DFT results

Task: estimate the HSE06 result for monoclinic Ce$_{6}$O$_{5}$N (#12).
Answer: max. abs. magnetic moment per Ce atom (within atomic spheres) 0.93 μ_B

Q: What does HSE06 give for monoclinic MnBaNaCl$_{6}$ (#5)?
A: The max. abs. magnetic moment per Mn atom (within atomic spheres) is 3.75 μ_B.